{"compound": "InNiSn", "space_group": "F-43m", "method": "DFT-LDA", "electronic density of states near the Fermi level (within about 0.4 eV) [states/eV per atom]": 0.393}
{"compound": "Fe₆CoPd₅ (001) surface", "space_group": "Immm, no. 71", "system": "d_slab = 5.6 Å", "method": "GGA-PBEsol", "E_surf [J m-2]": 2.08}
{"compound": "Sr₂NiCu₃Si₂", "space_group": "P3m1, no. 156", "method": "HSE06 hybrid DFT", "calculated Eg [eV]": 0.00}
{"compound": "CrCoNiPt", "space_group": "Pmmm, no. 47", "method": "HSE06 hybrid DFT", "net magnetic moment μ [μB per atom]": 1.81}
{"compound": "IrGe₄", "space_group": "P3₁21, no. 152", "system": "Bi_Ge (site 2 of 3), substitution level 1/24", "method": "r²SCAN+rVV10", "electronic density of states near the Fermi level (within about 0.4 eV) [states/eV per atom]": 0.190}
{"compound": "RhPt₂Pd₈ (001) surface", "space_group": "C2/m, no. 12", "system": "d_slab = 5.9 Å", "method": "BLYP", "remark": "doubtful: it includes the strain energy of another functional's geometry", "E_surf [J m-2]": 1.31}
{"compound": "Mn₂Rh₃Sb", "space_group": "P3̄m1, no. 164", "method": "GGA-PBEsol", "electronic density of states near the Fermi level (within about 0.2 eV) [states/eV per atom]": 0.615, "spin polarization ratio near the Fermi energy [%]": -3.40, "GH [GPa]": 35.32, "Young's modulus (Voigt–Reuss–Hill average) [GPa]": 99.95, "elastic stiffness coefficient c11 [GPa]": 303.9, "elastic stiffness coefficient c12 [GPa]": 153.4}
{"compound": "Ba2IrZnN", "space_group": "P4/mmm", "system": "Cu substituting for Zn, 16.7% Cu", "method": "r2SCAN meta-GGA", "electronic density of states near the Fermi level (within about 0.4 eV) [states/eV per atom]": 0.490}
{"compound": "Ti₂InN MAX phase", "system": "Ga_In, substitution level 1/8", "method": "HSE06 hybrid DFT", "electronic density of states near the Fermi level (within about 0.4 eV) [states/eV per atom]": 0.347}
{"compound": "CaMgNi₂In₄", "space_group": "Amm2, no. 38", "system": "Ba_Ca, substitution level 1/4", "method": "r2SCAN meta-GGA", "substitutional energy [eV]": 0.69}
{"compound": "NbRh₂Al₃", "space_group": "P4/mmm, no. 123", "method": "r2SCAN meta-GGA", "lattice parameter a [Å]": 2.951, "unit-cell edge length c [Å]": 9.888}
{"compound": "Na₂LiCoH₆ (112̄0) surface", "space_group": "P3̄m1, no. 164", "system": "d_slab = 10.0 Å", "method": "TM", "calculated Eg [eV]": 1.55}